First-principles data

an O vacancy near the interface of amorphous HfO2 on monolayer MoS2 (in a-HfO2, 3.0 Å from interface 2, site bonded to 4 Hf, E_F at the monolayer MoS2 VBM, referenced to molecular O2) was studied in HSE06+D3(BJ) (remark: one site in one model; a nearby site is lower; a lower state of another sort isn't counted; a lower structure may be missing; not checked against measurements), where its formation energy, charge state +2 equals 1.03 eV.
The recoil ejection of O from the surface of bare MgO(100) (kick 50° from the outward normal at a random open azimuth to the O atom, which has 5 O-Mg bonds to the surface and is outermost, 1.41 nm² cell at 0 K, one trajectory after a recoil of 13.41 eV) was studied in r²SCAN molecular dynamics, where its normal translational energy E_n of O at time 55.8 fs equals 1.48 eV and its normal translational energy E_n of O at time 67.3 fs equals 1.22 eV.
Within r²SCAN+rVV10, the band of the antisymmetric deformation of CH3 bonded to C (mixed with the umbrella of CH3 bonded to C; the lower in wavenumber of 2 such; one mode per cell) at the reacting site after the step ZnEt2 → ZnEt* + Et* on Ru(0001), with a quarter layer of O in hcp hollows (2×2) (1.0 nm² cell) (remark: such values missed their lab check in r2SCAN+rVV10; the product may have lower forms) is found to have a harmonic frequency ω of 1360 cm-1.
Within DFT-r2SCAN, cubic KTaO3 (potassium tantalum oxide) (Pm-3m, No. 221) (cubic perovskite structure, relaxed shear deformation along [110] on (001)) (remark: past the first instability in r2SCAN) is found to have a Cauchy shear stress at 28% shear strain of 31.1 GPa, a Cauchy shear stress at 31.5% shear strain of 34.5 GPa, a Cauchy shear stress at 35% shear strain of 37.4 GPa, a Cauchy shear stress at 38.5% shear strain of 39.1 GPa, a Cauchy shear stress at 42% shear strain of 39.7 GPa and a Cauchy shear stress at 45.5% shear strain of 39.1 GPa.
An O atom (bonded to 3 In and 1 Ga; 3.07 Å from the defect) at an O vacancy holding one H (charge -1; as H on metal; the missing O was bonded to 2 In and 2 Ga; nearest metals Ga at 1.9 Å, In at 2.1 Å, In at 2.2 Å, Ga at 2.3 Å and Ga at 3.6 Å) in a-In-Ga-O (cation ratio In:Ga = 1:1) was studied in DFT-r2SCAN (remark: not checked against measurements; a learned potential made the glass; metals trap two of the electrons, and in HSE06 such forms are almost never as stable as charge +1; without the cell's charged background, about 0.2 eV higher per unit of positive charge; with the core hole its sign may differ), where its O 1s binding energy shift in the initial-state approximation, relative to the O mean in the pristine film equals -0.06 eV and its initial-state O 1s core-level binding energy shift relative to the same atom in the defect-free structure equals 0.20 eV.
Within detailed balance with unit sticking on rev-vdW-DF2, BH2OC(CF3)(CHC(CF3)(O)) on the (100) surface of rhodium (remark: this method missed its lab check on binding energies; a lower, chelated state may have been missed; some starts fell apart, so it may be short-lived) is found to have a log10 of the rate constant for desorption in s⁻¹ at 200 °C of -9.6, a log10 of the rate constant for desorption in s⁻¹ at 300 °C of -4.7 and a log10 of the rate constant for desorption in s⁻¹ at 400 °C of -1.3.
SiHCl3* scission to SiHCl2* + Cl* on Si-terminated NiSi2 (111) precovered by 8.7 Cl nm⁻² (1.15 nm² of surface per periodic cell) was studied in r²SCAN+rVV10//rev-vdW-DF2 (remark: not checked against measurements; the surface itself rearranges; the layer rearranges into a higher form than its reference, and a lower one may exist; an adsorbed state may be short-lived), where its reaction energy for separately adsorbed reactants and products equals 2.07 eV.
Within rev-vdW-DF2 on r²SCAN+rVV10 geometries, the reaction Ga-O + NH3 → Ga-NH2 + H-O of one molecule with one Ga-O bond in non-crystalline InGaZnO4 (local geometry of one site picked for a low-energy final state: 1.85 Å bond from the attacked Ga (5 O ligands) to the leaving O (bound to 1 Ga and 2 In, angles to the bond 97° and 150°)) (remark: barely checked against measurements; a learned potential made the glass; other bonds change too; probably about 0.2 eV too low, to judge by coupled cluster on molecules; the search is unsure in glasses with a metal; includes the molecule's move from another atom, where it may react more easily; the attacked bond doesn't fully break) is found to have a reaction barrier measured from the molecule's most stable state beside the bond of 1.46 eV.